With r2SCAN+rVV10, we obtain for trigonal Sb2Te (P-3m1) a charge-current spin polarization P_j (majority spin positive) of 0.00 %, an RMS Fermi velocity v_F,rms of 13.77 10⁵ m/s, a lowest plasma frequency ω_p along any direction of 8.80 eV, a bulk resistivity times mean free path, ρ_0λ of 8.6 10⁻¹⁶ Ω m², a minimum ρλ over the transport axes of 7.9 10⁻¹⁶ Ω m² and a ρλ along the worst axis of 8.9 10⁻¹⁶ Ω m².
With r2SCAN, we obtain for orthorhombic Bi3Ba4O11 (Amm2) a charge-current spin polarization P_j (majority spin positive) of 0.00 %, a lowest plasma frequency ω_p along any direction of 0.30 eV, a largest principal value of the plasma frequency tensor of 1.60 eV, a bulk resistivity times mean free path, ρ_0λ of 83.1 10⁻¹⁶ Ω m², a minimum ρλ over the transport axes of 56.4 10⁻¹⁶ Ω m² and an RMS Fermi velocity v_F,rms of 2.77 10⁵ m/s.
With r2SCAN+rVV10, we obtain for rhombohedral Pb2AsS (R-3m) a charge-current spin polarization P_j (majority spin positive) of 0.00 %, an RMS Fermi velocity v_F,rms of 5.91 10⁵ m/s, a lowest plasma frequency ω_p along any direction of 4.90 eV, a bulk resistivity times mean free path, ρ_0λ of 12.4 10⁻¹⁶ Ω m², a minimum ρλ over the transport axes of 11.9 10⁻¹⁶ Ω m² and a ρλ along the worst axis of 13.6 10⁻¹⁶ Ω m².
Calculations on NaCa2 (P-3m1) with r2SCAN yield a charge-current spin polarization P_j (majority spin positive) of -17 %, a lowest plasma frequency ω_p along any direction of 2.71 eV, a largest principal value of the plasma frequency tensor of 4.22 eV, a bulk resistivity times mean free path, ρ_0λ of 23.9 10⁻¹⁶ Ω m², a minimum ρλ over the transport axes of 16.1 10⁻¹⁶ Ω m² and a ρλ along the worst axis of 31.6 10⁻¹⁶ Ω m².
Calculations on tetragonal WTaC2 (P4/mmm) with r2SCAN yield a charge-current spin polarization P_j (majority spin positive) of 0.00 %, a lowest plasma frequency ω_p along any direction of 8.53 eV, a largest principal value of the plasma frequency tensor of 8.77 eV, a bulk resistivity times mean free path, ρ_0λ of 6.0 10⁻¹⁶ Ω m², a minimum ρλ over the transport axes of 5.7 10⁻¹⁶ Ω m² and a ρλ along the worst axis of 6.2 10⁻¹⁶ Ω m².
Calculations on monoclinic Nb11Ta7Te24 (Pm) with r2SCAN yield a charge-current spin polarization P_j (majority spin positive) of 0.00 %, a lowest plasma frequency ω_p along any direction of 0.45 eV, a maximum plasma frequency (r2SCAN) of 2.94 eV, a bulk resistivity times mean free path, ρ_0λ of 44.4 10⁻¹⁶ Ω m², a minimum ρλ over the transport axes of 15.9 10⁻¹⁶ Ω m² and a ρλ along the worst axis of 465.2 10⁻¹⁶ Ω m².
Calculations on tetragonal Bi4BaRb3O12 (P4/mmm) with r2SCAN+rVV10 yield a charge-current spin polarization P_j (majority spin positive) of 0.00 %, an RMS Fermi velocity v_F,rms of 9.82 10⁵ m/s, a lowest plasma frequency ω_p along any direction of 2.56 eV, a bulk resistivity times mean free path, ρ_0λ of 59.8 10⁻¹⁶ Ω m², a minimum ρλ over the transport axes of 54.5 10⁻¹⁶ Ω m² and a ρλ along the worst axis of 74.5 10⁻¹⁶ Ω m².
Calculations on tetragonal Hg2SbF6 (I4/mmm) with r2SCAN+rVV10 yield a charge-current spin polarization P_j (majority spin positive) of -100 %, an RMS Fermi velocity v_F,rms of 2.59 10⁵ m/s, a lowest plasma frequency ω_p along any direction of 0.48 eV, a bulk resistivity times mean free path, ρ_0λ of 70.2 10⁻¹⁶ Ω m², a minimum ρλ over the transport axes of 48.8 10⁻¹⁶ Ω m² and a ρλ along the worst axis of 575.2 10⁻¹⁶ Ω m².
With r2SCAN, we obtain for triclinic Ga3ZnNa2F12 (P-1) a charge-current spin polarization P_j (majority spin positive) of 0.00 %, a lowest plasma frequency ω_p along any direction of 2.69 eV, a largest principal value of the plasma frequency tensor of 2.84 eV, a bulk resistivity times mean free path, ρ_0λ of 47.7 10⁻¹⁶ Ω m², a minimum ρλ over the transport axes of 46.3 10⁻¹⁶ Ω m² and a ρλ along the worst axis of 49.0 10⁻¹⁶ Ω m².
With r2SCAN+D4, we obtain for Pt2Te (Cmcm) a charge-current spin polarization P_j (majority spin positive) of 0.00 %, an RMS Fermi velocity v_F,rms of 4.02 10⁵ m/s, a ħω_p,a of 3.65 eV, an ω_p (E ∥ b) of 2.78 eV, a ħω_p,c of 4.16 eV and a lowest plasma frequency ω_p along any direction of 2.78 eV.
With r2SCAN, we obtain for SnP (I4mm) a charge-current spin polarization P_j (majority spin positive) of 0.00 %, a lowest plasma frequency ω_p along any direction of 2.88 eV, a largest principal value of the plasma frequency tensor of 8.85 eV, a bulk resistivity times mean free path, ρ_0λ of 12.7 10⁻¹⁶ Ω m², a minimum ρλ over the transport axes of 9.0 10⁻¹⁶ Ω m² and a ρλ along the worst axis of 71.1 10⁻¹⁶ Ω m².
With r2SCAN+rVV10, we obtain for monoclinic In3Te2Se2 (C2/m) a charge-current spin polarization P_j (majority spin positive) of 0.00 %, an RMS Fermi velocity v_F,rms of 7.89 10⁵ m/s, a lowest plasma frequency ω_p along any direction of 2.50 eV, a bulk resistivity times mean free path, ρ_0λ of 33.5 10⁻¹⁶ Ω m², a minimum ρλ over the transport axes of 26.2 10⁻¹⁶ Ω m² and a ρλ along the worst axis of 61.2 10⁻¹⁶ Ω m².
With r2SCAN, we obtain for tetragonal Ag3Ti4 (I4/mmm) a charge-current spin polarization P_j (majority spin positive) of 0.00 %, a lowest plasma frequency ω_p along any direction of 4.03 eV, a largest principal value of the plasma frequency tensor of 4.15 eV, a bulk resistivity times mean free path, ρ_0λ of 15.7 10⁻¹⁶ Ω m², a minimum ρλ over the transport axes of 13.0 10⁻¹⁶ Ω m² and a ρλ along the worst axis of 17.5 10⁻¹⁶ Ω m².
Calculations on trigonal Po2Te (P-3m1) with r2SCAN yield a charge-current spin polarization P_j (majority spin positive) of 0.00 %, a lowest plasma frequency ω_p along any direction of 7.10 eV, a largest principal value of the plasma frequency tensor of 7.54 eV, a bulk resistivity times mean free path, ρ_0λ of 12.6 10⁻¹⁶ Ω m², a minimum ρλ over the transport axes of 11.4 10⁻¹⁶ Ω m² and a ρλ along the worst axis of 13.2 10⁻¹⁶ Ω m².
Calculations on rhombohedral InGeTe2 (R-3m) with r2SCAN+rVV10 yield a charge-current spin polarization P_j (majority spin positive) of 0.00 %, an RMS Fermi velocity v_F,rms of 8.42 10⁵ m/s, a lowest plasma frequency ω_p along any direction of 5.00 eV, a bulk resistivity times mean free path, ρ_0λ of 17.1 10⁻¹⁶ Ω m², a minimum ρλ over the transport axes of 15.9 10⁻¹⁶ Ω m² and a ρλ along the worst axis of 17.7 10⁻¹⁶ Ω m².
Calculations on tetragonal CaB4 (calcium tetraboride) (P4/mbm) with r2SCAN yield a charge-current spin polarization P_j (majority spin positive) of 0.00 %, a lowest plasma frequency ω_p along any direction of 2.54 eV, a largest principal value of the plasma frequency tensor of 3.12 eV, a bulk resistivity times mean free path, ρ_0λ of 32.9 10⁻¹⁶ Ω m², a minimum ρλ over the transport axes of 25.9 10⁻¹⁶ Ω m² and a ρλ along the worst axis of 38.1 10⁻¹⁶ Ω m².
With r2SCAN+rVV10, we obtain for Ge5Te4I (I4/mmm) a charge-current spin polarization P_j (majority spin positive) of 0.00 %, an RMS Fermi velocity v_F,rms of 5.46 10⁵ m/s, a lowest plasma frequency ω_p along any direction of 3.01 eV, a bulk resistivity times mean free path, ρ_0λ of 20.5 10⁻¹⁶ Ω m², a minimum ρλ over the transport axes of 17.6 10⁻¹⁶ Ω m² and a ρλ along the worst axis of 30.7 10⁻¹⁶ Ω m².
Calculations on AuSb2 (Pa-3) with r2SCAN yield a charge-current spin polarization P_j (majority spin positive) of 0.00 %, a lowest plasma frequency ω_p along any direction of 4.88 eV, a largest principal value of the plasma frequency tensor of 4.88 eV, a bulk resistivity times mean free path, ρ_0λ of 16.8 10⁻¹⁶ Ω m², a minimum ρλ over the transport axes of 16.8 10⁻¹⁶ Ω m² and a ρλ along the worst axis of 16.8 10⁻¹⁶ Ω m².
Calculations on Ge3SbO8 (Immm) with r2SCAN yield a charge-current spin polarization P_j (majority spin positive) of 0.00 %, a lowest plasma frequency ω_p along any direction of 2.33 eV, a largest principal value of the plasma frequency tensor of 3.48 eV, a bulk resistivity times mean free path, ρ_0λ of 31.5 10⁻¹⁶ Ω m², a minimum ρλ over the transport axes of 24.7 10⁻¹⁶ Ω m² and a ρλ along the worst axis of 44.0 10⁻¹⁶ Ω m².
Calculations on orthorhombic BiAu4Ag2 (Cmcm) with r2SCAN yield a charge-current spin polarization P_j (majority spin positive) of 0.00 %, a lowest plasma frequency ω_p along any direction of 5.36 eV, a largest principal value of the plasma frequency tensor of 6.38 eV, a bulk resistivity times mean free path, ρ_0λ of 13.1 10⁻¹⁶ Ω m², a minimum ρλ over the transport axes of 11.3 10⁻¹⁶ Ω m² and a ρλ along the worst axis of 15.7 10⁻¹⁶ Ω m².
Calculations on cubic W2CsO6 (Fd-3m) with r2SCAN+rVV10 yield a charge-current spin polarization P_j (majority spin positive) of 100 %, an RMS Fermi velocity v_F,rms of 1.05 10⁵ m/s, a lowest plasma frequency ω_p along any direction of 1.01 eV, a bulk resistivity times mean free path, ρ_0λ of 59.0 10⁻¹⁶ Ω m², a minimum ρλ over the transport axes of 59.0 10⁻¹⁶ Ω m² and a ρλ along the worst axis of 59.0 10⁻¹⁶ Ω m².
Calculations on orthorhombic Bi2Nd (Cmcm) with r2SCAN+rVV10 yield a charge-current spin polarization P_j (majority spin positive) of 0.00 %, an RMS Fermi velocity v_F,rms of 9.15 10⁵ m/s, a lowest plasma frequency ω_p along any direction of 3.56 eV, a bulk resistivity times mean free path, ρ_0λ of 17.8 10⁻¹⁶ Ω m², a minimum ρλ over the transport axes of 13.9 10⁻¹⁶ Ω m² and a ρλ along the worst axis of 33.0 10⁻¹⁶ Ω m².
With r2SCAN, we obtain for orthorhombic Nb3SnO8 (Pmmm) a charge-current spin polarization P_j (majority spin positive) of 0.00 %, a lowest plasma frequency ω_p along any direction of 2.29 eV, a largest principal value of the plasma frequency tensor of 5.32 eV, a bulk resistivity times mean free path, ρ_0λ of 16.5 10⁻¹⁶ Ω m², a minimum ρλ over the transport axes of 8.3 10⁻¹⁶ Ω m² and a ρλ along the worst axis of 39.3 10⁻¹⁶ Ω m².
Calculations on tetragonal Cu4MgSb2 (P4/mmm) with r2SCAN yield a charge-current spin polarization P_j (majority spin positive) of 0.00 %, a lowest plasma frequency ω_p along any direction of 2.92 eV, a largest principal value of the plasma frequency tensor of 3.05 eV, a bulk resistivity times mean free path, ρ_0λ of 36.7 10⁻¹⁶ Ω m², a minimum ρλ over the transport axes of 35.3 10⁻¹⁶ Ω m² and a ρλ along the worst axis of 37.5 10⁻¹⁶ Ω m².